Computed values

According to DFT (r2SCAN), tetragonal HgAgFrS$_2$ (space group I$\bar{4}$m2, No. 119) has a mean electron mass of 0.17 electron masses. According to r2SCAN+rVV10, tetragonal In$_4$AuCu (space group P4/mmm, No. 123) has a volume of 21.8 Å³ per atom. At the DFT (r2SCAN) level, Nb2Cu (space group P21/m) shows a volume of 15.8 Å³ per atom. At the HLE16 level, tetragonal Rh$_2$Ti$_2$AsP (space group P$\bar{4}$m2, No. 115) shows a hole mass (harmonic mean over directions) of 0.654 m_e.